Computed values

r2SCAN+rVV10 run on monoclinic CHKN4O (space group P21/c, no. 14) finished: specific heat capacity at constant volume cV (T = 298 K) = 0.816 J/(g K)
r2SCAN+U run on orthorhombic FeVO4 (space group Cmcm, no. 63) finished: specific heat capacity at constant volume cV (T = 298 K) = 0.639 J/(g K)
r2SCAN run on orthorhombic CuInZrSe3 (space group Cmcm, no. 63) finished: specific heat capacity at constant volume cV (T = 298 K) = 0.285 J/(g K)
r2SCAN run on Be2SiO4 (space group R-3) finished: specific heat capacity at constant volume cV (T = 298 K) = 0.856 J/(g K)
r2SCAN run on sillenite Bi12SiO20 finished: specific heat capacity at constant volume cV (T = 298 K) = 0.236 J/(g K)
r2SCAN+rVV10 run on monoclinic TaCl4 (space group C2/m, no. 12) finished: specific heat capacity at constant volume cV (T = 298 K) = 0.353 J/(g K)
r2SCAN+rVV10 run on Bi4Te3Se3 (space group R3m) finished: specific heat capacity at constant volume cV (T = 298 K) = 0.168 J/(g K)
r2SCAN run on triclinic SrZn(OH)4·H2O (space group P-1, no. 2) finished: specific heat capacity at constant volume cV (T = 298 K) = 0.782 J/(g K)
r2SCAN+rVV10 run on monoclinic HgCd2Te3 (space group Cc, no. 9) finished: specific heat capacity at constant volume cV (T = 298 K) = 0.181 J/(g K)
r2SCAN+U run on cubic CoSc2O4 (space group Fd-3m, no. 227) finished: specific heat capacity at constant volume cV (T = 298 K) = 0.633 J/(g K)
r2SCAN run on tetragonal Ra2ScO3F (space group I4mm, no. 107) finished: specific heat capacity at constant volume cV (T = 298 K) = 0.270 J/(g K)
r2SCAN+rVV10 run on LiSO3Cl (space group C2/m) finished: specific heat capacity at constant volume cV (T = 298 K) = 0.845 J/(g K)
r2SCAN run on triclinic Rb2Cu(H2P2O7)2·2H2O (space group P-1, no. 2) finished: specific heat capacity at constant volume cV (T = 298 K) = 0.697 J/(g K)
r2SCAN run on monoclinic TaNbO5 (space group Cc, no. 9) finished: specific heat capacity at constant volume cV (T = 298 K) = 0.370 J/(g K)
r2SCAN run on CsCl-type KF finished: specific heat capacity at constant volume cV (T = 298 K) = 0.811 J/(g K)
r2SCAN+U run on monoclinic VO2 (space group C2/c, no. 15) finished: specific heat capacity at constant volume cV (T = 298 K) = 0.649 J/(g K)
r2SCAN run on tetragonal ZnBeS2 (space group I-42d, no. 122) finished: specific heat capacity at constant volume cV (T = 298 K) = 0.589 J/(g K)
r2SCAN+U run on monoclinic NiSnSbO6 (space group C2/c, no. 15) finished: specific heat capacity at constant volume cV (T = 298 K) = 0.429 J/(g K)
r2SCAN run on rhombohedral CaBi2TiO6 (space group R3, no. 146) finished: specific heat capacity at constant volume cV (T = 298 K) = 0.340 J/(g K)
r2SCAN run on Sr6CaHf(BO3)6 (space group R-3) finished: specific heat capacity at constant volume cV (T = 298 K) = 0.497 J/(g K)
r2SCAN run on Be2PN3 (space group Cmc21) finished: specific heat capacity at constant volume cV (T = 298 K) = 0.798 J/(g K)
r2SCAN run on CaMgGe2O6 (space group C2/c) finished: specific heat capacity at constant volume cV (T = 298 K) = 0.598 J/(g K)
r2SCAN run on Zn2SiO4-I finished: specific heat capacity at constant volume cV (T = 298 K) = 0.549 J/(g K)
r2SCAN run on tetragonal Zr2RuPdSb2 (space group I-42d, no. 122) finished: specific heat capacity at constant volume cV (T = 298 K) = 0.224 J/(g K)